Relaxed structures from a DFT study of an O vacancy near the interface of HfO2 on GaN(0001)

They can include metastable forms and reference structures, such as a clean host or a free molecule. Learned potentials proposed many of the starting structures, and made any amorphous part.

A periodic cell (Ga75H4Hf36N75O72, charge +1, net moment 1 μB), relaxed in r2SCAN:
262
Lattice="11.4785 0 0 -0.4415 11.47 0 0.3635 -0.1144 23.3649" pbc="T T T"
N 6.715 0.422 0.078
N 8.951 2.604 0.07
N 5.781 3.373 0.072
N 2.572 3.972 0.105
N 10.985 4.723 0.131
N 4.915 6.397 0.08
N 1.845 7.026 0.098
N 10.251 7.87 0.089
N 0.995 10.252 0.094
N 0.571 1.585 0.171
N 7.004 8.643 0.184
N 4.164 9.348 0.197
N 8.015 5.636 0.257
N 9.329 10.93 0.319
N 3.673 0.974 0.372
Ga 4.374 4.557 0.714
Ga 0.561 8.426 0.692
Ga 8.823 9.083 0.723
Ga 8.484 0.848 0.782
Ga 10.737 2.911 0.817
Ga 7.548 3.786 0.781
Ga 1.268 5.269 0.785
Ga 9.844 6.104 0.824
Ga 5.837 10.084 0.838
Ga 2.795 10.595 0.767
Ga 5.392 1.626 0.881
Ga 2.246 2.195 0.896
Ga 3.541 7.611 0.881
Ga 6.66 6.865 0.951
Ga -0.337 11.386 0.986
N 8.468 0.763 2.746
N 7.577 3.816 2.748
N 4.446 4.579 2.705
N 1.359 5.32 2.748
N 0.516 8.391 2.694
N 8.883 9.135 2.717
N 5.38 1.542 2.807
N 2.268 2.257 2.828
N 10.679 3.002 2.782
N 9.779 6.1 2.773
N 6.668 6.858 2.843
N 3.58 7.619 2.802
N 5.826 9.975 2.789
N 2.728 10.664 2.755
N -0.373 11.413 2.879
Ga 6.714 0.272 3.43
Ga 3.608 0.977 3.41
Ga 8.903 2.534 3.411
Ga 5.798 3.337 3.396
Ga 2.696 4.06 3.398
Ga 11.088 4.801 3.41
Ga 8.024 5.586 3.431
Ga 4.889 6.335 3.427
Ga 1.796 7.104 3.398
Ga 10.227 7.894 3.38
Ga 7.133 8.67 3.416
Ga 4.057 9.418 3.404
Ga 0.981 10.136 3.427
Ga 9.309 10.913 3.412
Ga 0.504 1.747 3.465
N 5.804 3.31 5.348
N 6.702 0.236 5.371
N 3.6 0.987 5.359
N 0.496 1.759 5.403
N 8.899 2.525 5.373
N 2.705 4.063 5.358
N 11.091 4.815 5.373
N 8.012 5.592 5.379
N 4.909 6.353 5.37
N 1.812 7.11 5.36
N 10.215 7.884 5.351
N 7.131 8.647 5.368
N 4.046 9.402 5.36
N 0.952 10.155 5.38
N 9.324 10.924 5.365
Ga 8.462 0.736 6.018
Ga 5.371 1.51 5.971
Ga 2.275 2.267 5.985
Ga 10.658 3.04 6.036
Ga 7.574 3.803 5.998
Ga 4.473 4.571 5.992
Ga 1.376 5.33 6.01
Ga 9.78 6.104 6.012
Ga 6.677 6.869 6.01
Ga 3.579 7.626 6.002
Ga 0.492 8.378 6.021
Ga 8.892 9.148 6.026
Ga 5.807 9.919 6.005
Ga 2.72 10.672 6
Ga 11.093 11.434 6.001
N 5.38 1.491 7.912
N 2.275 2.267 7.931
N 4.484 4.569 7.936
N 2.712 10.673 7.948
N 11.531 -0.02 7.956
N 8.463 0.719 7.972
N 10.667 3.044 8.011
N 7.582 3.795 7.95
N 1.375 5.33 7.979
N 9.772 6.099 7.977
N 6.671 6.873 7.972
N 3.573 7.623 7.964
N 0.481 8.379 7.981
N 8.888 9.152 7.985
N 5.799 9.909 7.954
Ga 3.615 0.998 8.541
Ga 5.802 3.271 8.534
Ga 6.686 0.214 8.59
Ga 0.528 1.747 8.601
Ga 8.888 2.5 8.588
Ga 2.723 4.045 8.55
Ga 11.089 4.843 8.643
Ga 7.998 5.592 8.585
Ga 4.9 6.353 8.597
Ga 1.813 7.117 8.612
Ga 7.122 8.661 8.64
Ga 4.04 9.407 8.599
Ga 0.935 10.179 8.569
Ga 9.349 10.924 8.646
Ga 10.189 7.878 8.652
N 6.691 0.198 10.54
N 3.636 1.004 10.468
N 5.806 3.25 10.461
N 2.757 4.034 10.491
N 7.971 5.582 10.537
N 0.926 10.192 10.508
N 0.557 1.76 10.582
N 8.886 2.476 10.563
N 4.872 6.353 10.567
N 1.789 7.113 10.601
N 10.175 7.874 10.616
N 7.108 8.677 10.597
N 4.023 9.413 10.558
N 9.37 10.928 10.615
N 11.095 4.852 10.661
Ga 7.541 3.777 11.05
Ga 2.363 2.264 11.132
Ga 10.664 3.024 11.083
Ga 4.521 4.525 11.12
Ga 1.46 5.274 11.143
Ga 6.661 6.891 11.142
Ga 0.456 8.444 11.127
Ga 2.698 10.714 11.085
Ga 8.433 0.662 11.177
Ga 5.389 1.49 11.164
Ga 3.557 7.653 11.193
Ga 11.569 -0.026 11.262
Ga 9.691 6.113 11.305
Ga 5.762 9.938 11.277
Ga 8.87 9.154 11.359
O 10.583 2.797 12.941
O 7.5 3.663 12.921
O 4.808 4.221 12.949
H 8.848 9.238 12.91
O 2.484 11.023 12.87
O 5.358 1.279 12.971
O 2.497 2.387 13.033
O 2.059 5.26 12.96
O 6.404 6.893 12.99
O 0.612 8.625 13.007
O 0.317 0.079 13.144
O 8.296 0.596 13.108
O 9.225 6.215 13.083
O 3.378 7.865 13.085
O 5.625 9.925 13.144
Hf 8.796 2.46 13.904
Hf 1.53 7.045 13.894
Hf 0.689 1.933 13.988
Hf 6.451 5.101 14.078
Hf 3.905 0.821 14.162
Hf 5.13 8.028 14.178
Hf 3.353 4.345 14.338
Hf 1.206 10.196 14.337
O 4.702 6.026 14.617
Hf 6.858 11.075 14.638
O 11.431 5.983 14.686
Hf 9.421 6.178 15.015
O 6.814 8.986 14.98
O 8.919 4.101 15.065
O 1.869 0.812 15.17
O 1.475 3.406 15.218
O 3.059 10.434 15.17
O 10.442 1.848 15.386
O 2.413 5.912 15.44
O 7.72 1.684 15.508
O 3.976 2.531 15.459
O 1.427 8.27 15.493
O 5.532 0.378 15.55
O 7.426 6.328 15.593
O 6.023 4.094 15.771
O 11.324 10.17 15.825
O 8.533 10.71 15.9
O 4.292 8.365 16.114
O 9.678 7.942 16.245
Hf 0.697 4.95 16.328
Hf 10.687 0.182 16.68
Hf 5.992 2.226 16.667
Hf 7.805 8.834 16.664
O 10.001 5.251 16.849
Hf 4.157 10.365 16.85
Hf 9.367 3.148 16.915
Hf 2.514 2.202 17.035
Hf 2.98 7.128 17.009
O 6.222 10.194 17.101
Hf -0.028 8.587 17.173
O 4.645 5.85 17.312
O 2.416 4.334 17.382
Hf 6.672 5.442 17.41
O 0.712 6.599 17.54
O 0.835 1.196 17.564
O 7.53 3.441 17.574
O 3.554 0.493 17.728
O 11.392 3.627 17.659
O 6.884 7.485 17.944
O 2.092 8.931 17.851
O 9.794 1.44 18.056
O 4.422 2.818 18.097
O 10.562 10.182 18.203
O 6.141 0.951 18.352
Hf 3.826 4.72 18.795
O 8.446 5.752 18.784
O 8.096 9.539 18.75
Hf 10.439 5.584 18.863
O 4.496 9.774 18.863
O 3.068 6.724 19.08
O 10.363 7.633 19.13
Hf 6.356 10.666 19.11
Hf 11.524 2.243 19.206
O 5.871 4.826 19.245
O 2.173 2.664 19.34
Hf 4.255 1.181 19.642
O 10.056 3.702 19.651
Hf 7.995 7.514 19.677
Hf 2.86 8.958 19.707
Hf 9.609 10.471 19.974
O 11.364 0.563 20.343
O 2.338 10.754 20.326
O 8.328 0.165 20.441
O 5.687 0.043 20.728
O 5.51 2.505 20.712
O 1.362 5.124 20.699
O 1.349 7.918 20.823
O 3.899 4.712 20.954
O 8.988 8.736 21.029
O 10.042 5.896 21.065
O 6.869 6.516 21.112
O 4.069 7.945 21.081
Hf 6.146 4.402 21.152
O 11.145 9.857 21.238
O 11.68 2.864 21.288
O 7.912 3.41 21.262
Hf 10.828 7.836 21.307
O 2.945 1.483 21.369
Hf 2.139 3.352 21.448
Hf 2.641 6.454 21.365
Hf 7.064 1.339 21.51
Hf 1.428 -0.053 21.626
Hf 9.981 3.915 21.68
Hf 5.774 7.974 22.122
H 8.29 5.761 22.63
H 3.989 0.961 22.719
H 9.795 10.822 22.673

A periodic cell (Ga75H4Hf36N75O72, charge +2), relaxed in r2SCAN:
262
Lattice="11.4785 0 0 -0.4415 11.47 0 0.3635 -0.1144 23.3649" pbc="T T T"
N 6.709 0.403 0.076
N 8.945 2.587 0.054
N 5.787 3.344 0.07
N 2.575 3.957 0.097
N 10.986 4.71 0.121
N 4.924 6.37 0.105
N 1.837 7.013 0.071
N 10.246 7.86 0.084
N 0.99 10.238 0.092
N 0.564 1.56 0.167
N 6.998 8.62 0.186
N 4.148 9.322 0.223
N 8.018 5.622 0.252
N 9.322 10.914 0.322
N 3.671 0.954 0.374
Ga 4.373 4.508 0.724
Ga 0.554 8.416 0.695
Ga 8.822 9.074 0.732
Ga 8.48 0.831 0.786
Ga 10.736 2.892 0.813
Ga 7.549 3.768 0.783
Ga 1.271 5.256 0.777
Ga 9.852 6.092 0.827
Ga 5.831 10.071 0.846
Ga 2.783 10.584 0.783
Ga 5.389 1.6 0.896
Ga 2.24 2.176 0.89
Ga 3.488 7.599 0.917
Ga 6.703 6.848 0.994
Ga -0.344 11.367 0.993
N 8.466 0.751 2.745
N 7.578 3.805 2.745
N 4.447 4.563 2.702
N 1.36 5.309 2.738
N 0.515 8.377 2.692
N 8.88 9.122 2.718
N 5.378 1.527 2.813
N 2.266 2.245 2.82
N 10.677 2.989 2.773
N 9.78 6.088 2.77
N 3.574 7.601 2.816
N 5.825 9.961 2.791
N 2.725 10.652 2.761
N 6.67 6.844 2.865
N -0.375 11.4 2.882
Ga 6.714 0.26 3.438
Ga 3.603 0.967 3.416
Ga 8.904 2.521 3.413
Ga 5.801 3.322 3.402
Ga 2.693 4.046 3.399
Ga 11.09 4.787 3.409
Ga 8.032 5.568 3.446
Ga 4.886 6.317 3.437
Ga 1.786 7.088 3.412
Ga 10.226 7.882 3.385
Ga 7.134 8.663 3.431
Ga 4.056 9.409 3.414
Ga 0.978 10.123 3.435
Ga 9.307 10.903 3.417
Ga 0.503 1.736 3.466
N 5.805 3.302 5.349
N 6.703 0.228 5.373
N 3.599 0.979 5.36
N 0.497 1.751 5.401
N 8.9 2.517 5.371
N 2.705 4.056 5.355
N 11.093 4.807 5.368
N 8.015 5.582 5.385
N 4.909 6.345 5.373
N 1.81 7.101 5.364
N 10.216 7.876 5.351
N 7.131 8.64 5.374
N 4.046 9.394 5.363
N 0.951 10.147 5.383
N 9.324 10.916 5.366
Ga 8.463 0.728 6.021
Ga 5.371 1.502 5.973
Ga 2.274 2.26 5.987
Ga 10.66 3.033 6.037
Ga 7.576 3.793 6.002
Ga 4.473 4.562 5.995
Ga 1.376 5.32 6.013
Ga 9.784 6.096 6.016
Ga 6.679 6.861 6.014
Ga 3.579 7.619 6.005
Ga 0.491 8.372 6.027
Ga 8.894 9.141 6.03
Ga 5.807 9.913 6.01
Ga 2.72 10.665 6.004
Ga 11.093 11.427 6.003
N 5.381 1.487 7.911
N 2.277 2.264 7.932
N 4.485 4.565 7.936
N 11.533 -0.022 7.956
N 8.466 0.716 7.973
N 10.669 3.041 8.009
N 7.585 3.79 7.95
N 1.377 5.327 7.979
N 9.776 6.096 7.977
N 6.674 6.87 7.972
N 3.574 7.621 7.965
N 0.481 8.376 7.984
N 8.892 9.149 7.986
N 5.8 9.907 7.956
N 2.713 10.671 7.95
Ga 3.617 0.996 8.541
Ga 5.804 3.267 8.532
Ga 2.724 4.043 8.55
Ga 6.689 0.212 8.589
Ga 0.53 1.744 8.601
Ga 8.892 2.496 8.588
Ga 11.092 4.84 8.643
Ga 8.001 5.588 8.581
Ga 4.902 6.35 8.592
Ga 1.814 7.114 8.613
Ga 7.125 8.66 8.637
Ga 4.041 9.405 8.598
Ga 0.936 10.177 8.57
Ga 9.352 10.921 8.647
Ga 10.191 7.874 8.654
N 6.696 0.201 10.539
N 3.641 1.006 10.469
N 5.811 3.25 10.458
N 2.759 4.037 10.49
N 7.974 5.583 10.533
N 0.927 10.195 10.509
N 0.561 1.761 10.583
N 8.892 2.476 10.563
N 4.875 6.355 10.561
N 1.791 7.116 10.604
N 10.177 7.873 10.618
N 7.112 8.682 10.593
N 4.027 9.416 10.557
N 9.374 10.928 10.616
N 11.099 4.853 10.66
Ga 7.546 3.777 11.04
Ga 2.366 2.266 11.126
Ga 10.669 3.026 11.08
Ga 4.526 4.527 11.106
Ga 1.462 5.277 11.141
Ga 6.665 6.896 11.123
Ga 0.457 8.446 11.124
Ga 2.7 10.715 11.079
Ga 8.439 0.662 11.174
Ga 5.394 1.491 11.163
Ga 3.561 7.655 11.184
Ga 11.571 -0.022 11.262
Ga 9.694 6.112 11.3
Ga 5.767 9.942 11.268
Ga 8.873 9.155 11.359
O 10.592 2.807 12.942
O 7.511 3.672 12.916
O 4.822 4.231 12.936
H 8.852 9.236 12.911
O 2.482 11.032 12.866
O 5.37 1.282 12.974
O 2.503 2.399 13.032
O 2.069 5.273 12.96
O 6.417 6.917 12.974
O 0.614 8.638 13.008
O 8.307 0.602 13.104
O 9.223 6.205 13.08
O 3.386 7.882 13.079
O 5.625 9.943 13.142
O 0.318 0.096 13.15
Hf 8.802 2.47 13.896
Hf 1.549 7.066 13.885
Hf 0.699 1.954 13.983
Hf 6.467 5.127 14.043
Hf 3.9 0.831 14.148
Hf 5.144 8.046 14.159
Hf 3.373 4.37 14.323
Hf 1.197 10.214 14.325
O 4.713 6.044 14.596
Hf 6.834 11.1 14.621
O 11.448 6.007 14.678
Hf 9.436 6.184 15.005
O 6.838 9 14.968
O 8.946 4.109 15.068
O 1.875 0.836 15.175
O 1.48 3.421 15.232
O 3.044 10.442 15.166
O 10.442 1.873 15.4
O 3.986 2.551 15.448
O 2.431 5.935 15.437
O 5.503 0.389 15.541
O 7.692 1.686 15.468
O 1.423 8.285 15.499
O 7.442 6.33 15.572
O 6.024 4.125 15.74
O -0.144 10.195 15.836
O 8.538 10.744 15.914
O 4.322 8.376 16.094
O 9.685 7.969 16.248
Hf 0.721 4.982 16.318
Hf 5.987 2.258 16.601
Hf 10.691 0.209 16.677
Hf 7.81 8.89 16.652
O 10.056 5.273 16.841
Hf 4.125 10.355 16.843
Hf 9.397 3.19 16.917
Hf 2.525 2.226 17.018
Hf 2.999 7.158 16.999
Hf -0.038 8.598 17.149
O 6.212 10.245 17.063
O 4.666 5.876 17.302
O 2.429 4.355 17.387
Hf 6.694 5.446 17.369
O 7.548 3.47 17.526
O 0.751 6.64 17.545
O 0.846 1.221 17.565
O 3.577 0.511 17.741
O 11.431 3.686 17.714
O 2.209 9 17.819
O 6.948 7.479 17.926
O 9.812 1.467 18.064
O 4.426 2.849 18.079
O 10.526 10.178 18.206
O 6.2 1.073 18.31
Hf 3.848 4.748 18.773
O 8.513 5.701 18.76
O 8.029 9.552 18.803
Hf 10.528 5.543 18.881
O 4.587 9.802 18.898
Hf 6.373 10.841 19.037
O 3.092 6.763 19.074
O 10.35 7.609 19.125
Hf 11.538 2.24 19.211
O 5.9 4.844 19.228
O 2.233 2.634 19.342
Hf 4.207 1.247 19.639
Hf 8.12 7.46 19.589
O 10.066 3.684 19.673
Hf 2.921 9.002 19.701
Hf 9.594 10.492 19.983
O 11.37 0.568 20.35
O 2.345 10.777 20.327
O 8.331 0.217 20.45
O 1.351 5.133 20.616
O 5.705 0.098 20.693
O 5.497 2.55 20.718
O 1.346 7.959 20.782
O 3.897 4.752 20.939
O 6.844 6.684 21.011
O 8.973 8.736 21.012
Hf 6.145 4.415 21.118
O 10.049 5.899 21.061
O 4.097 7.956 21.086
O 0.236 2.875 21.29
O 7.908 3.449 21.263
Hf 2.612 6.483 21.302
Hf 10.825 7.858 21.312
O 11.121 9.873 21.256
O 2.949 1.498 21.389
Hf 2.163 3.372 21.433
Hf 7.061 1.38 21.539
Hf 1.427 -0.046 21.641
Hf 9.996 3.914 21.692
Hf 5.72 7.86 22.257
H 8.308 5.761 22.628
H 3.996 0.939 22.721
H 9.796 10.805 22.676

A periodic cell (Ga75H4Hf36N75O72), relaxed in r2SCAN:
262
Lattice="11.4785 0 0 -0.4415 11.47 0 0.3635 -0.1144 23.3649" pbc="T T T"
N 6.724 0.434 0.08
N 8.95 2.616 0.074
N 5.779 3.39 0.075
N 2.569 3.988 0.114
N 10.98 4.736 0.142
N 4.896 6.393 0.09
N 1.854 7.042 0.136
N 10.261 7.88 0.084
N 1.001 10.267 0.098
N 0.577 1.609 0.169
N 7.008 8.661 0.178
N 4.171 9.375 0.189
N 8.013 5.651 0.256
N 9.336 10.941 0.315
N 3.672 0.996 0.361
Ga 4.373 4.583 0.718
Ga 0.566 8.44 0.69
Ga 8.827 9.088 0.707
Ga 8.489 0.859 0.781
Ga 10.734 2.927 0.812
Ga 7.547 3.802 0.775
Ga 1.266 5.28 0.793
Ga 9.84 6.12 0.818
Ga 5.843 10.091 0.835
Ga 2.804 10.612 0.757
Ga 5.396 1.641 0.867
Ga 2.25 2.216 0.897
Ga 6.626 6.879 0.912
Ga 3.581 7.63 0.866
Ga -0.33 11.403 0.975
N 8.473 0.773 2.746
N 7.579 3.826 2.748
N 4.447 4.586 2.717
N 0.519 8.404 2.697
N 8.888 9.146 2.712
N 5.384 1.551 2.8
N 2.272 2.268 2.831
N 10.681 3.013 2.784
N 1.36 5.33 2.758
N 9.78 6.112 2.773
N 6.669 6.869 2.825
N 3.586 7.635 2.802
N 5.831 9.986 2.789
N 2.733 10.678 2.752
N -0.37 11.426 2.873
Ga 6.717 0.282 3.424
Ga 3.613 0.988 3.405
Ga 8.906 2.546 3.406
Ga 5.8 3.346 3.392
Ga 2.699 4.071 3.4
Ga 11.088 4.812 3.407
Ga 8.021 5.602 3.418
Ga 4.894 6.348 3.418
Ga 1.805 7.118 3.388
Ga 10.23 7.905 3.374
Ga 7.136 8.675 3.401
Ga 4.062 9.429 3.398
Ga 0.986 10.149 3.419
Ga 9.314 10.921 3.404
Ga 0.507 1.758 3.461
N 5.809 3.316 5.348
N 10.22 7.892 5.349
N 6.707 0.245 5.368
N 3.606 0.995 5.357
N 0.5 1.766 5.401
N 8.903 2.533 5.371
N 2.708 4.071 5.362
N 11.094 4.824 5.373
N 8.014 5.601 5.373
N 4.915 6.362 5.368
N 1.818 7.119 5.357
N 7.136 8.654 5.361
N 4.051 9.411 5.358
N 0.957 10.165 5.376
N 9.329 10.932 5.362
Ga 11.539 -0.029 5.996
Ga 8.467 0.743 6.012
Ga 5.376 1.517 5.969
Ga 2.28 2.274 5.981
Ga 10.662 3.048 6.032
Ga 7.578 3.812 5.993
Ga 4.479 4.58 5.988
Ga 1.379 5.339 6.005
Ga 9.782 6.112 6.007
Ga 6.682 6.877 6.005
Ga 3.585 7.634 5.996
Ga 0.498 8.386 6.014
Ga 8.895 9.155 6.019
Ga 5.813 9.925 5.998
Ga 2.726 10.68 5.995
N 5.386 1.496 7.91
N 2.281 2.27 7.929
N 7.587 3.801 7.947
N 4.49 4.574 7.933
N 2.719 10.678 7.944
N 11.537 -0.015 7.952
N 8.469 0.725 7.968
N 10.672 3.049 8.007
N 1.381 5.335 7.976
N 9.777 6.105 7.974
N 6.677 6.877 7.968
N 3.58 7.628 7.961
N 0.487 8.384 7.975
N 8.893 9.158 7.981
N 5.805 9.913 7.95
Ga 3.621 1.002 8.539
Ga 5.807 3.276 8.534
Ga 2.73 4.05 8.546
Ga 6.692 0.218 8.588
Ga 0.534 1.752 8.598
Ga 8.893 2.505 8.585
Ga 11.095 4.849 8.64
Ga 8.002 5.597 8.585
Ga 4.907 6.357 8.597
Ga 1.82 7.122 8.608
Ga 10.195 7.883 8.647
Ga 7.127 8.664 8.639
Ga 4.046 9.411 8.597
Ga 0.942 10.183 8.565
Ga 9.354 10.929 8.642
N 6.698 0.199 10.536
N 3.643 1.005 10.465
N 5.813 3.253 10.46
N 2.764 4.034 10.484
N 7.977 5.585 10.536
N 0.935 10.194 10.502
N 0.564 1.761 10.575
N 8.892 2.479 10.558
N 4.879 6.354 10.566
N 1.797 7.115 10.594
N 10.183 7.878 10.609
N 7.115 8.676 10.595
N 4.03 9.414 10.555
N 9.376 10.931 10.609
N 11.102 4.855 10.655
Ga 2.37 2.264 11.131
Ga 10.671 3.026 11.079
Ga 7.547 3.78 11.053
Ga 4.526 4.526 11.126
Ga 1.468 5.274 11.139
Ga 0.465 8.446 11.125
Ga 2.706 10.715 11.087
Ga 8.44 0.665 11.175
Ga 5.395 1.491 11.166
Ga 6.667 6.891 11.152
Ga 3.565 7.654 11.195
Ga 11.578 -0.026 11.259
Ga 9.698 6.118 11.303
Ga 5.77 9.938 11.278
Ga 8.876 9.157 11.354
O 10.591 2.794 12.931
O 7.507 3.66 12.921
O 2.069 5.255 12.947
H 8.853 9.245 12.905
O 2.501 11.016 12.872
O 5.368 1.273 12.97
O 2.508 2.376 13.025
O 4.808 4.215 12.95
O 6.407 6.884 12.995
O 0.621 8.623 12.998
O 0.328 0.069 13.132
O 8.303 0.598 13.102
O 9.236 6.232 13.077
O 3.387 7.86 13.082
O 5.64 9.918 13.139
Hf 8.809 2.458 13.906
Hf 1.528 7.034 13.888
Hf 0.694 1.92 13.984
Hf 6.451 5.086 14.097
Hf 3.921 0.815 14.171
Hf 5.131 8.021 14.19
Hf 3.351 4.332 14.345
Hf 1.228 10.185 14.346
O 4.71 6.021 14.625
Hf 6.88 11.07 14.638
O 11.432 5.971 14.673
Hf 9.424 6.182 15.014
O 6.808 8.989 14.989
O 8.936 4.099 15.056
O 1.876 0.804 15.167
O 1.482 3.404 15.185
O 3.083 10.44 15.176
O 10.455 1.829 15.365
O 2.417 5.904 15.418
O 7.748 1.696 15.527
O 3.976 2.517 15.463
O 1.45 8.273 15.472
O 5.567 0.375 15.558
O 7.429 6.313 15.586
O 6.024 4.077 15.784
O -0.147 10.16 15.815
O 8.538 10.708 15.885
O 4.288 8.362 16.122
O 9.687 7.931 16.243
Hf 0.691 4.93 16.319
Hf 10.701 0.171 16.678
Hf 6.01 2.207 16.716
Hf 7.814 8.82 16.671
Hf 9.358 3.126 16.905
O 9.986 5.255 16.852
Hf 4.192 10.367 16.864
Hf 2.516 2.189 17.038
Hf 2.973 7.104 17.007
O 6.239 10.164 17.147
Hf -0.005 8.575 17.187
O 2.429 4.324 17.344
O 4.636 5.836 17.316
Hf 6.662 5.453 17.427
O 0.751 6.587 17.477
O 0.844 1.178 17.572
O 7.53 3.436 17.598
O 11.377 3.573 17.586
O 3.545 0.487 17.725
O 6.86 7.495 17.91
O 2.064 8.904 17.857
O 9.787 1.428 18.041
O 4.409 2.796 18.117
O 10.582 10.188 18.192
O 6.115 0.898 18.376
O 8.147 9.524 18.732
Hf 3.809 4.699 18.804
Hf 10.359 5.635 18.848
O 8.399 5.807 18.801
O 4.446 9.797 18.862
O 3.049 6.698 19.081
O 10.545 7.658 19.107
Hf 11.517 2.263 19.196
Hf 6.37 10.531 19.185
O 2.091 2.783 19.343
O 5.854 4.821 19.254
Hf 4.323 1.106 19.64
O 10.061 3.731 19.623
Hf 7.871 7.596 19.74
Hf 2.841 8.919 19.71
Hf 9.64 10.467 19.963
O 11.396 0.562 20.32
O 2.363 10.732 20.339
O 8.355 0.145 20.439
O 5.536 2.475 20.715
O 5.716 0.009 20.766
O 1.346 5.16 20.835
O 1.393 7.92 20.886
O 3.894 4.684 20.956
O 9.033 8.717 21
O 10.034 5.91 21.055
O 4.06 7.943 21.079
Hf 6.133 4.396 21.168
O 6.847 6.484 21.166
O 11.168 9.854 21.232
O 2.941 1.492 21.32
O 11.641 2.859 21.288
O 7.921 3.414 21.26
Hf 10.864 7.817 21.282
Hf 2.683 6.444 21.441
Hf 7.096 1.327 21.498
Hf 2.106 3.353 21.455
Hf 1.448 -0.058 21.608
Hf 9.972 3.936 21.665
Hf 5.81 8.084 22.008
H 8.283 5.768 22.627
H 3.985 0.988 22.709
H 9.799 10.839 22.668
